{"formula": "PdAgZn2", "sg": "Fm-3m", "case": "Cu substituting for Pd, 1 in 8", "xc": "r²SCAN", "substitutional energy [eV]": 1.09}
{"formula": "AlB2-type MgB2", "sg": "P6/mmm", "case": "Br substituting for B, 1 in 48", "xc": "LDA", "remark": "doubtful: it includes the strain energy of another functional's geometry", "substitutional energy [eV]": 2.71}
{"formula": "yttrium hexaboride", "sg": "Pm-3m", "case": "P_B center, substituted fraction x = 1/48", "xc": "GGA-PBEsol", "remark": "doubtful", "substitutional energy [eV]": 3.11}
{"formula": "SnSi4C5", "sg": "Cm", "case": "B_C center (site 2 of 5), substituted fraction x = 1/15", "xc": "LDA", "remark": "doubtful: it includes the strain energy of another functional's geometry", "substitutional energy [eV]": 1.51}
{"formula": "cinnabar-type mercury selenide", "sg": "P3_221", "case": "Bi_Se center, substituted fraction x = 1/12", "xc": "MACE-MPA-0+D3(BJ) (machine-learned potential)", "substitutional energy [eV]": 0.81}
{"formula": "MgCdSi2P4", "sg": "I-4", "case": "Zn_Cd center, substituted fraction x = 1/4", "xc": "GGA-PBEsol", "substitutional energy [eV]": -0.20}
{"formula": "MgLaRhSi2", "sg": "I-4m2", "case": "Sn_Si center, substituted fraction x = 1/10", "xc": "GGA-PBEsol", "substitutional energy [eV]": 0.59}
{"formula": "MgHg2S3", "sg": "Imm2", "case": "Ga substituting for Hg, 1 in 10", "xc": "HSE", "remark": "doubtful: it includes the strain energy of another functional's geometry", "substitutional energy [eV]": -0.32}